DFT results

Formula & Space group & Case & Functional & Remark & Formation energy per atom [eV per atom] \\
\hline
wurtz-stannite AgCd$_2$GaSe$_4$ & - & - & DFT-LDA & doubtful: it includes the strain energy of another functional's geometry & -0.42 \\
Pd$_2$NiTe$_6$ & No. 162 & - & SevenNet-0 (machine-learned potential) & - & -0.34 \\
ScHfRuCo & No. 216 & - & HSE & doubtful: it includes the strain energy of another functional's geometry & -0.58 \\
RuNi$_4$Si$_{10}$ & No. 166 & - & GGA-PBEsol & - & -0.44 \\
Ag$_2$PdSnF$_8$ & No. 2 & - & vdW-DF2 & doubtful: it includes the strain energy of another functional's geometry & -1.84 \\
Sc$_2$ZnO$_4$ & No. 227 & - & HSE & - & -3.09 \\
Ga$_2$Al$_3$BSb$_5$As & No. 8 & - & GGA-PBEsol & - & 0.00 \\
TiVMoCo & No. 216 & - & HSE & doubtful: it includes the strain energy of another functional's geometry & -0.08 \\
BaZn$_2$Bi$_2$ & No. 164 & - & r2SCAN+SOC & doubtful: it includes the strain energy of another functional's geometry & -0.43 \\
Zr$_4$Sn & No. 74 & - & DFT-LDA & doubtful: it includes the strain energy of another functional's geometry & -0.25 \\
Hf$_2$ZrNbS$_8$ & No. 6 & two-dimensional crystal, 1L nanosheet & r2SCAN+rVV10+SOC & - & -1.62 \\
BaRh$_2$B$_2$ & No. 139 & - & GGA-PBEsol & - & -0.50 \\